formula & space group & system & theory & remark & result \\
\hline
magnesium zinc oxide Mg4Zn3O7 & R-3m, No. 166 & -2% biaxial strain in the (0001) plane & rigid-ion Morse (force field) & - & energy relative to the unstrained cell 8.967 meV/atom; mean in-plane stress, positive in tension -7.975 GPa \\
HgAsSb & P3m1, No. 156 & +1% biaxial strain in the (0001) plane & HSE06 & doubtful & energy relative to the unstrained cell 1.009 meV/atom \\
lithium manganese oxide Li7Mn5O12 & P2/m, No. 10 & -2% biaxial strain in the (100) plane & MACE-MPA-0 (machine-learned potential) & - & energy relative to the unstrained cell 7.377 meV/atom; mean in-plane stress, positive in tension -6.481 GPa \\
niobium & - & -3% uniaxial strain along [001] & GFN1-xTB (tight binding) & - & energy relative to the unstrained cell 4.022 meV/atom; uniaxial stress, positive in tension -2.526 GPa \\
Ge4SPoTe2 & Fmm2, No. 42 & +1.6% biaxial strain in the (001) plane & PET-MAD-S 1.6 (machine-learned potential) & - & energy relative to the unstrained cell 3.277 meV/atom; mean in-plane stress, positive in tension 1.176 GPa \\
L12 VPd3 & - & +1% biaxial strain in the (001) plane & MACE-MPA-0 (machine-learned potential) & - & energy relative to the unstrained cell 2.277 meV/atom; mean in-plane stress, positive in tension 2.370 GPa \\
In2Al2NAs3 & Amm2, No. 38 & +4.5% shear strain between [100] and [001] & r2SCAN-L & - & energy relative to the unstrained cell 5.316 meV/atom; shear stress 1.728 GPa \\
barium zirconium titanium oxide Ba3ZrTi2O9 & Amm2, No. 38 & +0.5% biaxial strain in the (001) plane & PET-OMat-S+D3(BJ) (machine-learned potential) & - & energy relative to the unstrained cell 0.690 meV/atom; mean in-plane stress, positive in tension 1.594 GPa \\